formula & symmetry & method & remark & top zone-centre optical mode [cm^-1] \\
\hline
Ge$_{3}$SeS$_{2}$ & P2$_{1}$/m & r²SCAN+rVV10 & without LO-TO splitting & 308 \\